a-Si:H with C_H = 10 at.% (simulation cell: H12Si108), reaction Si-Si + CH3OH → Si-OCH3 + H-Si of one molecule with one Si-Si bond, at one 2.45 Å bond picked for a low transition state, with the attacked Si bonded to 1 H and 3 Si, and the leaving Si to 4 Si at angles of 109°, 119° and 122° to the bond
functional: r²SCAN on r²SCAN+rVV10 geometries
remark: the same calculation in r2SCAN+rVV10 missed its lab check on reaction energies; a learned potential made the glass; some cells of the glass have a lower form; includes a settling of the glass itself
ΔE_r with respect to the isolated gas molecule and the empty glass host (exothermic if < 0): -1.68 eV

hydroxylated monoclinic-phase HfO2 (-111), OH site density 2.3 per nm² terminal plus 2.3 per nm² bridging, reaction O-H* + Cu(hfac)2 → O-Cu(hfac)* + Hhfac (first ligand exchange), 1.31 nm² cell
functional: RPBE//r²SCAN+rVV10
remark: not checked against measurements
reaction energy ΔE, separated reactants → separated products: 0.73 eV
energy of the separated products relative to the separated reactants, at the best site found: 1.10 eV
pre-desorption reaction energy, from separated reactants to adsorbed products: 1.41 eV
energy of desorption of the gaseous product: -0.68 eV

loss of the cyclic C(CH2)CHCHCHCH ligand from adsorbed Rh(cyclo-C(CH2)CHCHCHCH) to the Rh(100) surface, leaving Rh*
functional: r²SCAN+rVV10//rev-vdW-DF2
remark: this method puts whole depositions too far uphill; an adsorbate's ring lies on the surface, and has nearly left its metal
reaction energy relative to isolated adsorbed species, without coadsorbate interactions: -0.03 eV

SiH3SiH* → SiH3* + SiH* on the Mo/Si-terminated tetragonal MoSi2(110) surface
functional: optB88-vdW//rev-vdW-DF2
remark: not checked against measurements
reaction energy relative to isolated adsorbed species, without coadsorbate interactions: 0.06 eV

CH3CHCH* → CH3CCH* + H* on D0₂₃-ZrAl3(110), Al-terminated
functional: r²SCAN+rVV10//rev-vdW-DF2
remark: not checked against measurements
reaction energy relative to isolated adsorbed species, without coadsorbate interactions: -0.15 eV

HCOOH* → HCOO* + H* on Ru(10-15) with 2.4 Me-amd per nm², 1.69 nm² cell, Me-amd: N,N'-dimethylacetamidinate
functional: r²SCAN+rVV10//rev-vdW-DF2
remark: not checked against measurements
reaction energy relative to isolated adsorbed species, without coadsorbate interactions: -1.36 eV

elementary step O2_ads → 2 O_ads at the Al-terminated NiAl(100) surface
functional: RPBE//rev-vdW-DF2
remark: not checked against measurements
reaction energy relative to isolated adsorbed species, without coadsorbate interactions: -4.42 eV

InSb (110) surface, otherwise clean, reaction H* + H* → H2(g) (recombinative desorption) at two bonded surface atoms (In-H and Sb-H), 1.80 nm² cell
functional: RPBE//r²SCAN+rVV10
remark: not checked against measurements
energy of reaction to the separated products: -0.58 eV
energy of reaction to the adsorbed products (desorption not included): -0.54 eV
energy of desorption of the gaseous product: -0.04 eV

the reaction Al(CH3)3* → Al(CH3)2* + CH3* on Al-terminated Al3Ta(110) precovered with 3.6 N(CH3)2 per nm², 1.4 nm² cell
functional: rev-vdW-DF2
remark: this method puts whole depositions too far uphill; it may split as it lands; the layer rearranges into a higher form than its reference, and a lower one may exist
reaction energy relative to isolated adsorbed species, without coadsorbate interactions: -0.20 eV

AlH3I_ads + Cu_ads → AlH2I_ads + CuH_ads on the η2-CuAl(001) surface (axes b < c < a) terminated by both Al and Cu
functional: optB88-vdW//rev-vdW-DF2
remark: this method puts whole depositions too far uphill
reaction energy relative to isolated adsorbed species, without coadsorbate interactions: -0.25 eV

elementary step SiClN(C(CH3)(NCH3))(CH3)* → Cl* + SiN(C(CH3)(NCH3))(CH3)* on Ni/Si-terminated NiSi(010), axis setting b < a < c
functional: rev-vdW-DF2
remark: not checked against measurements
reaction energy relative to isolated adsorbed species, without coadsorbate interactions: -0.12 eV

HCHO* → CH2* + O* on Mo(110) precovered with 2.9 (CH3)3CN/nm², 1.75 nm² cell
functional: optB88-vdW//rev-vdW-DF2
remark: not checked against measurements
reaction energy relative to isolated adsorbed species, without coadsorbate interactions: -1.75 eV

the reaction CH2CHCH* → CH2CCH* + H* on Al/Rh-terminated RhAl(110) precovered with 5.9 Al(CH3) per nm², 1.01 nm² cell
functional: rev-vdW-DF2
remark: not checked against measurements; the layer rearranges into a higher form than its reference, and a lower one may exist; an adsorbed state may be short-lived
reaction energy relative to isolated adsorbed species, without coadsorbate interactions: 0.28 eV

the reaction C2H5* → CH3* + CH2* on Al/Cu-terminated θ-CuAl2(101)
functional: rev-vdW-DF2
remark: not checked against measurements
reaction energy relative to isolated adsorbed species, without coadsorbate interactions: 0.41 eV

cyclo[C(CH2CH3)CH2CH2CH2CH]* ⟶ cyclo[C(CH2CH3)CH2CH2CHCH]* + H* on Ni2Al3(10-11) with Al termination
functional: optB88-vdW//rev-vdW-DF2
remark: not checked against measurements
reaction energy relative to isolated adsorbed species, without coadsorbate interactions: -0.13 eV

cyclo[CCCH2CH2CCCH2CH](ads) + O(ads) → cyclo[CCCH2CH2CCCHCH](ads) + OH(ads) on Ir(100)
functional: r²SCAN+rVV10//rev-vdW-DF2
remark: not checked against measurements
reaction energy relative to isolated adsorbed species, without coadsorbate interactions: -0.28 eV